Task: estimate the GGA-PBEsol result for the KMnTe2(100) surface (space group I-4m2) (6.4 Å film).
Answer: E_vac − E_F 3.81 eV

Q: What does HISS give for the (010) surface of Mg2RhNiSb2 (space group Ibam) (12.4 Å film)?
A: The computed electronic band gap is 0.00 eV.

Q: What does GGA-PBEsol give for SrZrPdTe3 (space group P2_1/m)?
A: The shear modulus (VRH average) is 25.10 GPa, the Hill-averaged Young's modulus is 64.69 GPa, the ν_H is 0.288, the aggregate compressional wave velocity V_P is 3.500 km s⁻¹, the polycrystalline transverse sound velocity is 1.909 km s⁻¹ and the Debye temperature from elastic constants is 211.7 K.

Task: estimate the mBEEF result for a neutral selenium vacancy defect (v_Se) (site 5 of 6) in ZrSn4S4Se6 (space group P3m1) (45-atom cell, from the pure elements) (remark: doubtful: it includes the strain energy of another functional's geometry).
Answer: ΔE_f 2.56 eV

Experiment gives Cu0.8Au0.2 (alloy) a mean surface energy of 1.16 J/m² (1123 K).
Task: estimate the DFT-LDA result for the AuCu4(110) surface (space group I4/mmm) (5.8 Å film) (remark: doubtful: it includes the strain energy of another functional's geometry).
Answer: surface energy σ 1.78 J/m^2

Q: What does HISS give for neutral antisite yttrium on the magnesium sublattice (Y_Mg) in Mg2YAg (space group Cmcm) (32-atom cell)?
A: The density of states within about 0.4 eV of the Fermi energy is 0.522 states/eV per atom.

Task: estimate the DFT-LDA result for bismuth on the hafnium site (Bi_Hf) (site 1 of 2) in Hf2ZrTaS8 (space group P2/m) (1 in 4).
Answer: density of states within about 0.4 eV of the Fermi energy 0.366 states/eV per atom

Task: estimate the r²SCAN result for a neutral hydrogen interstitial (H_i) in Ba6PdN (space group C2/m) (32-atom cell).
Answer: density of states within about 0.4 eV of the Fermi energy 0.906 states/eV per atom

Task: estimate the HSE12 result for the SrMgAu5(100) surface (space group I-4m2) (3.6 Å film).
Answer: E_vac − E_F 4.62 eV

Q: What does GGA-PBEsol give for NaSr3Sb2H (space group Immm)?
A: The lowest zone-center optical phonon frequency (negative if imaginary) is 39.39 cm^-1.

Task: estimate the r2SCAN0 result for neutral antisite tin on the titanium sublattice (Sn_Ti) (site 2 of 2) in Ti2Sn3S8Se2 (space group P3m1) (45-atom cell).
Answer: total spin magnetic moment of the cell 0.000 μB and maximum spin magnetic moment on a single atom 0.000 μB

Q: What does GGA-PBEsol give for Sr2Ag2In (space group C2/c)?
A: The computed electronic band gap is 0.00 eV.

Task: estimate the GGA-PBEsol result for Pt substituting for Ag (next to 5 Ag and 7 Au) in Au7Ag5 (space group C2/m) (1 in 15).
Answer: density of states within about 0.4 eV of the Fermi energy 0.261 states/eV per atom

Task: estimate the GGA-PBEsol result for a (110) film of RhPdZnGa (about 8 Å thick, with Al for the outermost Ga).
Answer: E_vac − E_F 4.95 eV

Task: estimate the GGA-PBEsol result for the (110) surface of MgZr3Pt2PdAl2 (space group Amm2) (3.5 Å film).
Answer: electron affinity 3.74 eV

Q: What does r²SCAN give for a neutral Ni-on-Ag antisite (site 1 of 2) in PtNi2Ag3O6 (space group C2/m) (36-atom cell) (remark: doubtful)?
A: The density of states within about 0.4 eV of the Fermi energy is 0.278 states/eV per atom, the spin polarization near E_F is 87.79 %, the total spin magnetic moment of the cell is 8 μB and the maximum spin magnetic moment on a single atom is 1.485 μB.

Q: What does r²SCAN give for a neutral aluminum vacancy defect (v_Al) (site 1 of 5) in InAl7PAs7 (space group Cm) (32-atom cell)?
A: The average nearest-neighbor outward relaxation at the defect site is 0.018 angstrom and the maximum host-atom displacement Δr_max is 0.227 angstrom.

Q: What does r²SCAN give for Rb3K3Cd6As5P (space group P31m)?
A: The mixing energy relative to RbKCd2P2 and RbKCd2As2 in the P-3m1 structure is 0.769 meV per atom.

Q: What does HSE give for gallium on the aluminum site (Ga_Al) in Nb6WAl (space group Pm-3) (1 in 4)?
A: The substitutional energy is -0.12 eV.

Q: What does mBEEF give for the Pd2AgSb(110) surface (space group Fm-3m) (4.6 Å film)?
A: The E_vac − E_F is 4.45 eV.

Q: What does r²SCAN give for NbRh2Al3 (space group P4/mmm)?
A: The density of states within about 0.2 eV of the Fermi energy is 0.361 states/eV per atom.

Task: estimate the r²SCAN result for the Sr4Cu2Al3(110) surface (space group C2/m) (15.5 Å film).
Answer: surface energy σ 0.73 J/m^2

Q: What does DD-r2SCANH give for a neutral indium vacancy defect (v_In) in InGaF6 (space group P-31c) (48-atom cell)?
A: The computed occupied-unoccupied gap is 6.081 eV, the total spin magnetic moment of the cell is 3 μB and the maximum spin magnetic moment on a single atom is 0.507 μB.

Task: estimate the DFT-LDA result for the (100) surface of Mg2ZnS2Se (space group Cmc21) (6.0 Å film).
Answer: ionization energy 5.94 eV

Task: estimate the mBEEF result for the Pd6AuSb2(010) surface (space group C2/m) (8.3 Å film) (remark: doubtful: it includes the strain energy of another functional's geometry).
Answer: surface energy σ 0.99 J/m^2

Task: estimate the HSE06+D3(BJ) result for HfZrVTe4Se2 (space group P1).
Answer: computed electronic band gap 0.00 eV

Task: estimate the Stillinger-Weber (force field) result for Cd6Zn4Se2TeS7 (space group Pm).
Answer: bulk elastic modulus 70 GPa

Q: What does r²SCAN give for aluminum on the zinc site (Al_Zn) (site 1 of 4) in MgHgZn4Te6 (space group Cm) (12.5% Al)?
A: The unit-cell edge length a is 16.56 angstrom, the unit-cell parameter b is 4.403 angstrom, the lattice constant c is 10.55 angstrom, the average distance from the dopant site to its 4 nearest neighbors is 2.651 angstrom and the ΔV_atom/V_atom is 1.331 %.

Task: estimate the HSE result for SnGe3C2 (space group P3m1).
Answer: density of states within about 0.2 eV of the Fermi energy 0.086 states/eV per atom

Task: estimate the GGA-PBEsol result for a neutral cobalt vacancy defect (v_Co) in ZrCo3Si2 (space group P6/mmm) (36-atom cell).
Answer: density of states within about 0.4 eV of the Fermi energy 0.716 states/eV per atom

Q: What does r²SCAN give for lead on the arsenic site (Pb_As) in Mn3As (space group P2_1/m) (1 in 8) (remark: doubtful: the cells may be in different spin or electronic states, so their differences needn't come from the stated change)?
A: The density of states within about 0.4 eV of the Fermi energy is 0.560 states/eV per atom, the spin polarization near E_F is -45.05 % and the total spin magnetic moment of the cell is 26.69 μB.

Q: What does HSE give for a neutral oxygen self-interstitial (O_i) in W4MoO12 (space group I4/mmm) (34-atom cell, from the pure elements) (remark: doubtful: it includes the strain energy of another functional's geometry)?
A: The ΔE_f is -0.60 eV.